interstitial H at the coincidence interface of C54 TiSi2(001) with bcc Ta(110) (one solute atom per 1.18 nm², matched at 6:15 surface cells, rotated by 10.7°, Ta strained by 1.6% and 0.2%, with a the shortest axis and c the longest) was studied in DFT-PBEsol (remark: the same calculation in r2SCAN missed its lab check; an idealized interface, with no sites tried inside the Ta; the conductor would break within itself first), where its effect of solute on work of separation, per solute atom, Rice-Wang (positive = cohesion-enhancing, negative = embrittling), TiSi2-side fracture surface carrying the solute equals 0.11 eV.
Within r²SCAN+rVV10, the reaction Ru(EtCp)2 → C14H17Ru* + H* (by C-H scission; Ru(EtCp)2 = bis(ethylcyclopentadienyl)ruthenium) at a full inhibitor layer of acetylacetone (enol) (bound by Hacac → C5H7O2* + ½ H2; 3.3 per nm²) on clean Mo(110) (simulation cell cross-section 1.54 nm²) is found to have a Bader charge of the reacting C atom at the transition state of -0.19 e and a Bader charge of the reacting H atom at the transition state of -0.17 e.
Within ωB97M-V/C-PCM//B3LYP-D4, HF2⁻-mediated Si–N bond scission in the SiCN model cluster Si(NH2)3-N(CH3)SiH3 in water (3 additional explicit H₂O, etchant at 1 mol L⁻¹, associative reaction path) (remark: this method missed its lab check; probably overstates the barrier, as another protonated group would leave first; ωB97M-V's Si-N barriers are far below those from measured etch rates) is found to have an overall free-energy barrier ΔG‡ (25 °C, largest climb from the reactants or any earlier minimum) of 65.9 kJ mol⁻¹ and a log10 of the Eyring rate constant per bond (s⁻¹) at 25 °C and 1 M etchant of 1.2.
Sb_As at the (110) APB in gallium arsenide GaAs [F-43m, No. 216] (after a lateral shift from the ideal structure, charge state 0) was studied in PBEsol on rescaled r²SCAN geometries (VASP) (remark: not checked against measurements; the reference site may not be converged), where its ΔE_seg (site adjacent to the fault plane, nearest position, negative = segregation favored) equals -0.174 eV.